nitrogen substituting for oxygen in amorphous InGaZnO4, O site originally coordinated by Zn (1.91 Å) and three In (2.16, 2.16, 2.29 Å), E_F at the CBM, referenced to ½N2 and ½O2 by DD-PBE0 (remark: a learned potential made the glass; not checked against measurements, and a related check on crystals missed; a single hole may be bound too weakly; one site in one model) -> formation energy at charge 0 4.96 eV
(-201)-cut slab of θ-Al2O3 (C2/m) with 2 cationic layers and vacuum on both sides, indexing cell: 11.8 × 2.9 × 5.6 Å, adsorbates: none by one-shot HSE06 on r2SCAN+rVV10 orbitals and geometries (remark: not checked against measurements; the film left that phase as it relaxed, and what it became depends on the search) -> slab energy in excess of the bulk crystal divided by the total area of both surfaces 0.883 J/m², energy relative to the bulk α (corundum, R-3c) phase 611.7 meV per cation
glassy ZrO2, reaction Zr-O + H2O → Zr-OH + H-O of one molecule with one Zr-O bond, local geometry of one site selected for a low transition state: Zr–O 1.99 Å, Zr–O–Zr 119°, 6 O nearest neighbours at the attacked Zr, 2 Zr at the leaving O by r2SCAN on r2SCAN+rVV10 geometries (remark: not checked against measurements; a learned potential made the glass; other bonds change too; the search is unsure in glasses with a metal) -> encounter complex energy relative to the infinitely separated molecule and glass -0.23 eV
clean Mo(110) surface, reaction GaCl3 → GaCl2* + Cl* at a full inhibitor layer of aniline (bound by aniline → C6H6N* + ½ H2; 2.6 per nm²), slab cell with a surface area of 1.54 nm² by rev-vdW-DF2//r2SCAN+rVV10 (remark: not checked against measurements; from a constrained structure, not a true saddle; the inhibitors move aside, over an unknown barrier) -> apparent barrier (transition state vs. separated reactants) -0.76 eV, surface reaction barrier starting from the adsorbed state 0.58 eV
surface reaction SiF2I2* → SiF2I* + I* on the Si-terminated MnP-type RhSi(011) surface (axes b < a < c) by harmonic transition-state theory on RPBE//rev-vdW-DF2 -> base-10 logarithm of the per-site reverse rate constant in s⁻¹ at 300 °C and unit coverages 0.8, common logarithm of the reaction probability per molecule striking the surface from the gas at 300 °C -8.6
otherwise H-passivated Si(001)-2×1 surface, reaction Cl* + H* → HCl(g) (recombinative desorption) with one atom from each of two neighbouring top atoms that aren't dimerised (SiH-Cl and GeH-H), lateral cell area of 2.36 nm² by ωB97M-V//r2SCAN+rVV10 (remark: not checked against measurements) -> ΔE_rxn (separated products) 0.85 eV, energy of reaction to the adsorbed products (desorption not included) 0.70 eV, desorption energy of the volatile product 0.15 eV
ferroelectric LiTaO3 in R3c, In on Ta's site by HSE06 -> closest indium–oxygen distance, charge state -2 2.08 Å, indium displacement from the lattice site in the -2 charge state 0.01 Å
unsupported (001) nanosheet comprising 2 cationic layers of t-HfO2 (P42/nmc), Miller indices refer to a 3.6 × 3.6 × 5.2 Å cell, 2 O per 25 Å² cell on each surface replaced by 2 F each by r2SCAN+rVV10 (remark: not checked against measurements; the film left that phase as it relaxed, and what it became depends on the search; the bare film was held to its symmetry) -> ΔE_rxn per O exchanged for 2 F (clean-slab reference, HF consumed, H2O formed, negative if favored) -2.433 eV
a-Si:H with C_H = 10 at.% (simulation cell: H12Si108), one Ne atom, site of lowest insertion energy in one supercell, nearest atom of the unperturbed glass 2.6 Å from its center, tightest contact Ne–H 2.62 Å by rev-vdW-DF2 on r2SCAN+rVV10 geometries (remark: not checked against measurements; a learned potential made the glass) -> solution energy (relative to the free gas, negative if bound) -0.11 eV
gaseous InMe(OH)2, name: dihydroxo(methyl)indium by ωB97M-V//ωB97X-D3(BJ) (remark: not checked against measurements) -> vertical ionization energy 10.64 eV, IP_ad 9.54 eV, adiabatic electron affinity (EA_a) 0.76 eV, anion VDE 1.72 eV
pentatungsten trisilicide (W5Si3) in I4/mcm, #140, r2SCAN-optimized geometry by LAK + Boltzmann transport with a constant mean free path (remark: the same calculation in r2SCAN missed its lab check; a component's sign depends on the scattering that is assumed) -> 295 K ordinary Hall coeff. (low field, B along a, − for electrons, + for holes) -4.55 ×10⁻¹⁰ m³/C, normal Hall coefficient at 295 K in a weak magnetic field parallel to c (negative for n-type conduction) -0.768 ×10⁻¹⁰ m³/C, directional mean of the ordinary Hall coefficient for ω_cτ ≪ 1 at 295 K (R_H < 0 for electrons) -3.29 ×10⁻¹⁰ m³/C
W at the hcp Ru Σ7(0001) twist boundary, dopant on Ru site, 2.26 dopant atoms/nm² by r2SCAN -> minimum W-Ru distance 2.64 Å, Bader charge on the tungsten solute 0.85 e, grain boundary expansion relative to the clean boundary, measured along the boundary normal 0.03 Å